Relaxed structures from a DFT study of these cases:
- an O vacancy with added H near the interface of amorphous ZrO2 on amorphous Al2O3
- an O vacancy near the interface of amorphous ZrO2 on amorphous Al2O3

They can include metastable forms and reference structures, such as a clean host or a free molecule. Learned potentials proposed many of the starting structures, and made any amorphous part.

A periodic cell (Al52HO157Zr40, net moment 1 μB), relaxed in r2SCAN:
250
Lattice="11 0 0 0 11 0 0 0 23.5601" pbc="T T T"
Al 3.512 7.079 0.021
O 0.72 4.5 0.134
Zr 0.037 6.552 0.192
Zr 4.636 2.217 0.443
Zr 1.115 9.464 0.385
O 2.313 0.138 0.549
O 9.61 3.079 0.506
O 7.041 7.199 0.516
O 3.834 5.351 0.552
Zr 8.133 1.76 0.798
O 9.995 8.231 1.025
Zr 7.997 8.878 1.041
Zr 4.46 9.978 1.083
O 8.573 10.905 1.39
O 1.443 7.602 1.467
O 4.363 7.723 1.475
O 0.846 1.93 1.642
O 7.45 4.945 1.606
O 6.285 9.785 1.778
Zr 5.396 5.728 1.944
O 4.332 1.017 2.007
O 5.016 3.614 2.033
O 10.207 5.803 2.114
Zr 0.003 3.787 2.164
O 0.635 9.918 2.338
O 6.954 1.587 2.566
O 3.228 9.814 2.702
Zr 2.047 0.591 2.761
Zr 10.672 8.089 3.006
O 1.635 4.31 3.056
O 8.491 8.936 3.102
Zr 2.97 7.869 3.288
Zr 8.337 5.338 3.407
O 3.952 6.093 3.413
O 6.674 6.689 3.381
Zr 7.443 10.764 3.441
Zr 5.192 2.331 3.617
O 9.516 3.585 3.592
O 1.228 7.052 4.008
O 3.294 1.568 4.118
O 9.081 0.736 4.193
O 6.963 3.92 4.217
O 9.419 6.971 4.369
O 0.974 0.76 4.471
O 6.064 9.57 4.466
Zr 2.679 4.931 4.622
O 4.423 3.863 4.727
Zr 7.488 7.947 4.874
O 10.929 8.994 4.921
Zr 8.364 2.501 5.035
O 6.5 1.436 5.15
O 3.457 8.368 5.173
Zr 10.412 10.836 5.523
O 1.789 3.374 5.646
O 8.489 9.671 5.643
O 7.555 5.981 5.694
Zr 2.349 1.4 5.983
Zr 5.858 4.746 5.987
Zr 10.982 7.149 5.988
O 1.65 5.891 6.175
Zr 4.799 9.453 6.158
O 4.173 0.423 6.306
O 10.051 1.973 6.286
O 10.225 5.207 6.294
O 4.196 5.902 6.468
O 7.737 3.478 6.717
O 6.522 8.312 6.663
O 1.319 10.854 6.772
O 4.893 3.265 7.204
Zr 0.75 4.138 7.233
O 1.118 8.093 7.422
Zr 5.776 1.425 7.459
Zr 8.52 5.295 7.538
O 7.806 0.816 7.644
Zr 7.842 9.69 7.584
O 9.946 10.468 7.585
Zr 2.909 6.91 7.675
O 9.354 7.362 7.662
O 1.591 2.331 7.925
O 5.847 10.36 7.942
O 6.451 5.322 7.968
O 3.77 8.757 7.974
Zr 9.57 1.637 8.257
O 10.025 3.771 8.438
Zr 0.762 9.872 8.453
O 1.545 5.489 8.555
O 4.02 1.032 8.915
Zr 5.125 4.252 9.031
O 6.208 2.446 9.236
O 4.109 6.09 9.444
O 0.022 0.768 9.526
O 8.41 9.328 9.513
Zr 4.322 10.067 9.55
O 8.59 5.618 9.576
Zr 2.252 1.797 9.8
O 3.239 3.66 9.754
O 2.203 10.454 9.823
Zr 9.47 7.476 9.906
O 0.081 8.714 10.039
O 8.949 2.204 10.13
O 5.79 8.522 10.183
O 2.311 7.44 10.327
Zr 2.162 5.349 10.489
Zr 9.604 4.105 10.632
O 0.858 3.745 10.657
O 5.829 10.979 10.709
Zr 5.613 1.921 11.113
O 5.585 4.076 11.081
O 10.639 6.085 11.114
Zr 4.474 7.315 11.117
Zr 7.296 9.651 11.203
Zr 10.174 0.92 11.463
O 3.695 1.636 11.477
O 3.682 9.171 11.482
O 8.45 7.874 11.602
Zr 1.561 8.981 11.584
O 1.278 1.475 11.789
O 8.203 0.387 11.941
O 8.226 4.494 12.149
O 3.241 5.925 12.22
O 6.163 6.587 12.228
O 10.184 2.817 12.268
Al 6.505 4.853 12.301
O 10.928 10.146 12.259
Al 0.898 3.228 12.393
Al 2.728 1.249 12.935
Al 10.771 6.309 12.885
O 6.45 2.133 12.954
Al 7.554 7.37 13.117
O 1.121 7.492 13.05
O 6.965 9.119 13.18
O 0.71 4.834 13.26
O 2.088 10.482 13.402
Al 8.099 1.385 13.521
O 2.227 2.929 13.575
O 9.097 6.342 13.694
O 4.228 0.644 13.845
O 9.827 0.84 13.8
Al 2.712 6.583 13.826
Al 0.283 10.73 14.008
O 6.605 4.63 14.062
O 3.547 8.18 14.12
Al 8.392 4.593 14.151
Al 5.608 1.534 14.413
Al 3.555 10.006 14.421
O 8.643 2.868 14.466
O 7.027 0.478 14.725
O 4.37 5.847 14.664
Al 6.82 9.706 14.844
Al 1.546 4.106 14.894
O 6.743 7.311 14.902
O 0.839 1.204 15.078
Al 10.222 2.17 15.091
Al 4.89 7.517 15.161
Al 5.386 4.604 15.323
O 1.969 5.846 15.332
O 10.622 9.712 15.273
O 5.153 9.48 15.441
O 10.848 3.868 15.544
O 5.219 2.802 15.591
O 8.143 9.173 15.875
O 8.417 5.223 15.977
O 3.023 10.752 15.956
Al 8.148 7.302 16.084
Al 2.166 1.301 16.227
O 2.384 3.149 16.194
O 9.927 7.109 16.346
O 9.6 1.246 16.468
Al 10.963 8.52 16.506
Al 9.25 10.453 16.504
Al 10.258 5.252 16.637
H 1.532 8.175 16.726
O 4.24 7.341 16.836
O 5.831 4.899 17.07
Al 2.349 6.309 17.092
Al 4.311 10.251 17.169
Al 5.501 2.354 17.35
O 5.277 0.678 17.457
Al 7.618 4.672 17.505
O 7.234 2.852 17.555
O 0.699 5.712 17.615
Al 8.514 1.674 17.748
O 7.317 7.117 17.675
O 10.332 9.717 17.727
O 7.996 0.003 17.797
O 2.464 1.473 17.939
Al 2.536 3.319 17.983
Al 5.566 7.57 17.992
O 9.592 4.402 18.116
O 3.185 5.081 18.081
O 5.516 9.295 18.182
O 2.935 9.955 18.386
O 4.408 3.094 18.598
Al 4.884 4.915 18.652
Al 2.2 8.466 18.891
Al 6.858 10.224 18.855
O 1.116 3.529 19.1
Al 0.126 5.067 19.247
O 9.166 2.042 19.312
O 7.589 5.102 19.255
Al 2.647 0.434 19.443
O 5.241 6.546 19.358
Al 8.013 6.948 19.44
Al 10.687 10.312 19.362
O 0.833 0.571 19.743
O 9.736 6.808 19.684
O 7.668 8.842 19.65
O 0.657 8.876 19.704
Al 8.794 3.821 19.768
O 6.681 0.4 20.253
O 1.102 6.172 20.305
O 2.991 7.926 20.347
O 2.698 1.979 20.445
Al 0.939 2.274 20.357
O 5.303 4.395 20.454
O 9.451 10.732 20.54
Al 3.927 3.184 20.614
Al 0.005 7.527 20.622
Al 8.26 1.239 20.682
O 10.222 4.21 20.747
O 3.733 10.629 20.758
O 7.784 2.985 20.994
Al 2.682 6.291 21.093
O 7.253 6.964 21.134
Al 5.743 6.041 21.151
Al 5.267 0.281 21.444
O 2.962 4.51 21.404
Al 7.239 8.698 21.358
Al 3.959 8.913 21.433
O 5.028 2.192 21.607
O 5.661 9.366 21.682
Al 6.36 3.421 21.829
O 4.395 6.91 21.968
O 0.43 2.392 22.083
O 0.104 8.076 22.314
Al 9.514 10.591 22.299
O 8.46 0.987 22.459
Al 10.339 3.844 22.55
O 6.437 5.032 22.543
O 8.376 9.265 22.576
O 2.022 6.381 22.795
O 9.411 5.501 22.954
O 3.159 8.888 23.108
O 0.045 10.935 23.057
O 5.086 0.319 23.233
Al 2.499 4.527 23.176
Al 1.253 1.515 23.471
O 6.57 2.675 23.492
O 2.756 2.752 23.462
Al 7.742 5.672 23.535

A periodic cell (Al52HO157Zr40, charge +1), relaxed in r2SCAN:
250
Lattice="11 0 0 0 11 0 0 0 23.5601" pbc="T T T"
O 0.743 4.44 0.143
Zr 0.06 6.497 0.132
Al 3.263 7.016 0.248
Zr 4.631 2.149 0.442
O 7.253 7.274 0.355
Zr 1.149 9.395 0.386
O 9.626 3.039 0.524
O 2.348 0.071 0.583
O 3.742 5.292 0.611
Zr 8.129 1.748 0.806
O 10.162 8.236 1.028
Zr 8.119 8.915 1.037
Zr 4.528 9.91 1.128
O 1.688 7.458 1.318
O 8.672 10.925 1.367
O 7.438 4.968 1.547
O 4.429 7.636 1.535
O 0.894 1.894 1.646
O 6.379 9.775 1.765
O 4.357 0.967 2.022
O 5.01 3.561 2.029
Zr 5.344 5.658 1.963
O 10.228 5.807 2.079
Zr 0.043 3.749 2.17
O 0.761 9.777 2.379
O 6.959 1.548 2.552
Zr 2.089 0.532 2.763
O 3.332 9.778 2.764
Zr 10.663 8.028 3.048
O 1.632 4.285 3.111
O 8.549 8.917 3.099
Zr 8.328 5.321 3.345
O 6.688 6.679 3.346
Zr 3.018 7.85 3.346
O 3.974 6.043 3.472
Zr 7.466 10.746 3.493
Zr 5.205 2.284 3.618
O 9.517 3.587 3.567
O 1.248 7.062 3.959
O 9.12 0.771 4.145
O 3.305 1.521 4.122
O 6.96 3.921 4.194
O 9.391 6.922 4.377
O 6.033 9.518 4.433
O 0.984 0.743 4.454
Zr 2.688 4.908 4.675
O 4.42 3.791 4.752
Zr 7.459 7.919 4.857
Zr 8.366 2.509 5.017
O 10.869 8.963 4.957
O 6.546 1.379 5.099
O 3.452 8.314 5.251
Zr 10.408 10.851 5.488
O 8.415 9.755 5.572
O 1.799 3.351 5.697
O 7.479 5.992 5.73
Zr 2.362 1.387 5.979
Zr 5.823 4.713 6.006
Zr 10.908 7.142 6.044
O 1.584 5.891 6.16
Zr 4.803 9.461 6.167
O 4.185 0.433 6.318
O 10.026 1.986 6.287
O 10.166 5.185 6.3
O 4.135 5.847 6.447
O 7.665 3.465 6.707
O 6.527 8.334 6.662
O 1.313 10.857 6.753
Zr 0.698 4.13 7.232
O 4.838 3.244 7.253
O 1.096 8.099 7.426
Zr 5.765 1.442 7.536
Zr 8.456 5.278 7.537
O 9.924 10.477 7.537
Zr 2.88 6.924 7.649
O 9.335 7.375 7.623
Zr 7.83 9.732 7.553
O 7.792 0.844 7.691
O 5.835 10.371 7.946
O 1.494 2.319 7.983
O 6.394 5.28 8
O 3.776 8.755 7.976
Zr 9.565 1.655 8.275
O 9.961 3.791 8.44
Zr 0.716 9.892 8.422
O 1.54 5.467 8.527
O 3.961 1.05 8.918
Zr 5.083 4.209 9.083
O 6.155 2.427 9.319
O 4.084 6.068 9.431
O 8.39 9.386 9.489
Zr 4.296 10.089 9.537
O 10.934 0.739 9.566
O 8.529 5.65 9.565
Zr 2.229 1.805 9.809
O 2.156 10.481 9.798
O 3.184 3.645 9.858
Zr 9.418 7.514 9.877
O 0.036 8.741 10
O 8.924 2.251 10.146
O 2.287 7.47 10.233
O 5.797 8.551 10.168
Zr 2.101 5.399 10.471
Zr 9.546 4.158 10.636
O 5.786 0.008 10.691
O 0.744 3.839 10.654
O 10.556 6.162 11.078
Zr 4.463 7.332 11.051
O 5.547 4.055 11.158
Zr 7.269 9.71 11.171
Zr 5.611 1.918 11.28
O 3.663 9.183 11.408
Zr 10.086 0.991 11.498
Zr 1.537 9.061 11.479
O 3.712 1.542 11.633
O 8.413 7.923 11.571
O 1.231 1.582 11.789
O 8.087 0.516 11.973
O 8.167 4.522 12.185
O 3.209 5.986 12.177
O 6.125 6.64 12.22
O 10.88 10.198 12.23
O 10.126 2.864 12.321
Al 6.447 4.914 12.336
Al 0.82 3.332 12.384
Al 10.697 6.438 12.838
O 1.076 7.607 12.902
Al 2.581 1.376 12.996
Al 7.527 7.429 13.088
O 6.966 9.183 13.148
O 6.238 2.031 13.192
O 0.602 4.954 13.195
O 2.103 10.47 13.304
Al 7.989 1.388 13.628
O 2.156 3.111 13.581
O 9.044 6.43 13.689
Al 2.64 6.755 13.691
O 9.764 0.807 13.853
O 3.601 8.223 13.988
Al 0.246 10.688 13.961
Al 8.349 4.618 14.14
O 6.564 4.729 14.096
O 3.778 0.941 14.378
Al 3.455 9.93 14.397
O 8.621 2.889 14.503
O 4.282 5.956 14.691
O 7.004 0.455 14.845
Al 5.479 1.458 14.784
Al 1.51 4.391 14.781
Al 6.858 9.679 14.842
O 0.945 1.223 14.856
O 6.739 7.423 14.903
Al 10.25 2.183 15.056
O 1.73 6.234 15.11
Al 4.886 7.585 15.129
Al 5.3 4.718 15.329
O 5.134 9.558 15.347
O 10.798 9.698 15.351
O 10.915 3.875 15.52
O 5.147 2.99 15.6
Al 2.427 1.027 15.772
O 8.243 9.191 15.813
O 8.442 5.257 15.963
Al 8.219 7.34 16.048
O 2.827 10.322 16.019
O 2.642 4.281 16.19
O 9.988 7.131 16.335
O 9.679 1.227 16.463
Al 9.366 10.411 16.497
Al 10.291 5.283 16.597
Al 0.139 8.461 16.602
O 5.084 0.834 16.829
Al 2.415 6.107 16.826
O 4.315 7.491 16.832
H 1.658 8.06 17.014
O 5.833 4.998 17.092
Al 4.34 10.223 17.082
O 2.395 1.896 17.274
Al 5.441 2.48 17.279
O 7.202 2.86 17.472
Al 7.614 4.693 17.462
O 0.769 5.75 17.519
Al 8.483 1.659 17.664
O 7.391 7.211 17.659
Al 2.565 3.679 17.829
O 10.371 9.648 17.789
O 8.009 10.976 17.779
Al 5.642 7.662 17.993
O 9.678 4.452 18.107
O 5.574 9.434 18.173
O 3.23 5.401 18.34
O 4.342 3.179 18.517
O 3.046 10.458 18.48
Al 4.931 5.048 18.695
Al 2.292 1.006 18.768
Al 7.005 10.162 18.941
O 1.216 3.671 19.002
O 9.043 2.071 19.243
O 7.667 5.114 19.211
Al 0.186 5.191 19.15
O 0.617 0.936 19.313
Al 10.682 10.453 19.325
O 5.425 6.649 19.396
Al 8.095 6.949 19.427
O 9.856 6.908 19.639
Al 8.851 3.82 19.73
O 7.738 8.795 19.738
Al 2.594 9.491 19.863
O 0.826 9.253 19.981
O 6.657 0.373 20.247
O 2.644 1.967 20.195
O 1.151 6.245 20.233
Al 0.826 2.529 20.321
O 5.325 4.395 20.41
O 3.109 7.927 20.355
Al 3.922 3.142 20.507
O 9.47 10.837 20.52
Al 0.161 7.662 20.564
Al 8.227 1.281 20.675
O 10.377 4.031 20.685
O 7.822 3.043 21.014
Al 2.737 6.241 21.001
O 3.704 10.304 21.001
Al 5.822 6.017 21.168
O 7.399 6.863 21.167
O 2.957 4.428 21.338
Al 5.238 0.158 21.463
O 5.002 2.127 21.511
Al 7.384 8.585 21.475
Al 4.175 8.602 21.665
Al 6.339 3.379 21.813
O 5.811 9.271 21.788
O 4.434 6.807 22.001
O 0.479 2.339 22.085
O 0.194 8.052 22.308
Al 9.576 10.668 22.281
O 8.464 1.012 22.447
Al 10.366 3.768 22.575
O 6.425 4.987 22.554
O 8.554 9.278 22.569
O 2.015 6.275 22.688
O 9.455 5.415 22.881
O 0.123 10.919 23.037
Al 2.504 4.463 23.117
O 5.081 0.266 23.238
O 3.214 8.786 23.21
O 2.775 2.683 23.407
Al 1.29 1.447 23.473
O 6.536 2.615 23.456
Al 7.776 5.666 23.464

A periodic cell (Al52HO157Zr40, net moment 1 μB), relaxed in r2SCAN:
250
Lattice="11 0 0 0 11 0 0 0 23.5601" pbc="T T T"
Al 3.489 7.085 0.032
O 0.717 4.502 0.138
Zr 0.034 6.549 0.204
Zr 4.632 2.227 0.445
Zr 1.104 9.465 0.393
O 9.606 3.083 0.512
O 7.048 7.206 0.523
O 2.306 0.14 0.555
O 3.817 5.357 0.555
Zr 8.127 1.765 0.805
O 10.001 8.24 1.036
Zr 8.001 8.887 1.041
Zr 4.46 9.984 1.088
O 8.576 10.911 1.392
O 1.458 7.598 1.458
O 4.363 7.727 1.475
O 0.843 1.933 1.646
O 7.445 4.948 1.612
O 6.286 9.792 1.779
Zr 5.389 5.736 1.943
O 4.325 1.025 2.008
O 5.011 3.621 2.034
O 10.202 5.808 2.12
Zr -0.001 3.786 2.168
O 0.64 9.911 2.348
O 6.948 1.587 2.568
O 3.233 9.82 2.709
Zr 2.048 0.594 2.763
Zr 10.666 8.085 3.016
O 1.631 4.313 3.056
O 8.486 8.936 3.104
Zr 2.968 7.874 3.289
Zr 8.329 5.337 3.414
O 3.947 6.096 3.412
O 6.664 6.688 3.385
Zr 7.437 10.764 3.449
Zr 5.189 2.335 3.616
O 9.51 3.586 3.595
O 1.227 7.053 4.005
O 3.293 1.568 4.121
O 9.081 0.737 4.189
O 6.956 3.915 4.218
O 9.412 6.97 4.374
O 0.972 0.761 4.47
O 6.057 9.565 4.465
Zr 2.675 4.936 4.622
O 4.417 3.865 4.724
Zr 7.482 7.946 4.874
O 10.922 8.99 4.928
Zr 8.361 2.498 5.035
O 6.498 1.428 5.146
O 3.451 8.367 5.176
Zr 10.409 10.836 5.52
O 1.787 3.374 5.642
O 8.479 9.677 5.638
O 7.553 5.975 5.689
Zr 2.347 1.399 5.984
Zr 5.851 4.747 5.985
Zr 10.972 7.146 5.998
O 1.642 5.89 6.176
Zr 4.795 9.45 6.159
O 4.17 0.42 6.307
O 10.049 1.97 6.283
O 10.22 5.198 6.29
O 4.188 5.901 6.462
O 7.733 3.471 6.717
O 6.521 8.308 6.663
O 1.316 10.85 6.768
O 4.89 3.263 7.2
Zr 0.748 4.133 7.229
O 1.118 8.091 7.424
Zr 5.774 1.423 7.456
Zr 8.516 5.285 7.534
O 7.803 0.812 7.639
Zr 7.839 9.689 7.582
O 9.942 10.464 7.581
Zr 2.905 6.908 7.675
O 9.359 7.355 7.653
O 1.593 2.327 7.919
O 5.846 10.357 7.94
O 6.448 5.322 7.962
O 3.771 8.754 7.975
Zr 9.567 1.63 8.254
O 10.022 3.764 8.434
Zr 0.761 9.871 8.45
O 1.545 5.48 8.552
O 4.026 1.031 8.915
Zr 5.125 4.249 9.028
O 6.211 2.444 9.23
O 4.111 6.085 9.436
O 0.022 0.763 9.519
O 8.41 9.321 9.51
Zr 4.324 10.064 9.548
O 8.589 5.614 9.57
Zr 2.251 1.794 9.797
O 3.243 3.655 9.752
O 2.204 10.451 9.816
Zr 9.472 7.469 9.902
O 0.082 8.709 10.034
O 8.944 2.193 10.124
O 5.794 8.517 10.178
O 2.312 7.431 10.317
Zr 2.159 5.341 10.486
O 0.863 3.724 10.641
Zr 9.602 4.095 10.624
O 5.834 10.973 10.708
Zr 5.609 1.916 11.103
O 5.586 4.072 11.076
O 10.646 6.072 11.099
Zr 4.48 7.307 11.107
Zr 7.298 9.641 11.203
Zr 10.174 0.907 11.458
O 3.692 1.627 11.473
O 3.683 9.164 11.471
O 8.458 7.866 11.6
Zr 1.563 8.972 11.577
O 1.278 1.457 11.782
O 8.206 0.375 11.939
O 8.228 4.484 12.139
O 3.256 5.912 12.207
O 6.17 6.582 12.225
O 10.184 2.807 12.254
Al 6.508 4.847 12.296
O 10.932 10.134 12.256
Al 0.899 3.208 12.376
Al 2.729 1.229 12.929
O 6.45 2.126 12.942
Al 10.778 6.295 12.871
O 1.134 7.475 13.029
Al 7.563 7.361 13.119
O 0.716 4.816 13.232
O 6.975 9.112 13.182
O 2.089 10.47 13.411
Al 8.1 1.376 13.515
O 2.225 2.908 13.565
O 9.108 6.325 13.683
O 4.234 0.629 13.833
O 9.836 0.84 13.786
Al 2.728 6.58 13.803
Al 0.281 10.721 14.007
O 6.611 4.615 14.056
Al 8.399 4.582 14.148
O 3.567 8.171 14.105
Al 5.609 1.528 14.399
Al 3.56 9.997 14.429
O 8.64 2.854 14.459
O 7.024 0.474 14.719
O 4.386 5.835 14.656
Al 6.824 9.704 14.847
Al 1.54 4.085 14.866
O 6.756 7.302 14.902
O 0.841 1.194 15.084
Al 10.219 2.158 15.086
Al 4.902 7.505 15.155
Al 5.397 4.59 15.32
O 1.986 5.815 15.283
O 10.588 9.713 15.264
O 5.156 9.473 15.448
O 10.843 3.859 15.516
O 5.221 2.783 15.596
O 8.131 9.177 15.896
O 8.422 5.208 15.971
O 3.05 10.774 15.963
Al 8.153 7.319 16.096
Al 2.167 1.311 16.23
O 2.383 3.159 16.187
O 9.923 7.108 16.353
O 9.607 1.234 16.466
Al 0.052 8.492 16.457
Al 9.282 10.425 16.517
Al 10.257 5.25 16.615
O 4.237 7.309 16.822
Al 2.381 6.235 17.016
O 5.84 4.885 17.068
Al 4.318 10.268 17.182
Al 5.516 2.349 17.358
O 5.324 0.665 17.51
Al 7.629 4.666 17.499
O 7.248 2.846 17.55
O 0.729 5.655 17.561
Al 8.526 1.665 17.747
O 7.304 7.118 17.673
O 10.39 9.706 17.729
H 1.989 7.645 17.812
O 8.029 10.991 17.821
O 2.486 1.499 17.938
Al 2.544 3.333 17.977
Al 5.553 7.563 17.986
O 9.603 4.417 18.117
O 3.204 5.088 18.085
O 5.494 9.284 18.188
O 2.938 10.018 18.407
O 4.422 3.096 18.605
Al 4.906 4.912 18.657
Al 6.832 10.247 18.841
Al 2.168 8.621 19.028
O 1.133 3.544 19.1
Al 0.144 5.076 19.215
O 7.591 5.105 19.248
O 9.163 2.059 19.314
O 5.237 6.547 19.36
Al 8.002 6.963 19.431
Al 10.667 10.352 19.36
Al 2.648 0.488 19.457
O 7.648 8.858 19.643
O 0.824 0.613 19.729
O 9.728 6.832 19.677
Al 8.807 3.837 19.769
O 0.636 8.95 19.821
O 6.671 0.416 20.255
O 1.113 6.216 20.255
O 3.019 7.936 20.349
Al 0.927 2.306 20.365
O 2.692 2.004 20.465
O 5.31 4.404 20.464
O 9.437 10.761 20.545
Al 3.932 3.198 20.62
Al 10.982 7.534 20.637
Al 8.252 1.255 20.684
O 10.246 4.221 20.742
O 3.724 10.639 20.777
O 7.8 3.008 21.009
Al 2.678 6.3 21.087
O 7.25 6.975 21.13
Al 5.739 6.053 21.161
O 2.958 4.523 21.397
Al 7.242 8.711 21.352
Al 5.266 0.293 21.452
Al 3.972 8.918 21.46
O 5.031 2.204 21.612
O 5.667 9.381 21.697
Al 6.366 3.433 21.837
O 4.391 6.923 21.98
O 0.42 2.397 22.092
O 0.088 8.059 22.332
Al 9.504 10.608 22.301
O 8.442 0.996 22.465
Al 10.332 3.849 22.554
O 6.431 5.046 22.554
O 8.381 9.27 22.573
O 2.011 6.382 22.781
O 9.406 5.499 22.954
O 3.15 8.893 23.115
O 0.039 10.937 23.057
O 5.082 0.33 23.239
Al 2.492 4.531 23.173
Al 1.249 1.518 23.474
O 6.566 2.687 23.499
O 2.751 2.757 23.457
Al 7.742 5.677 23.544
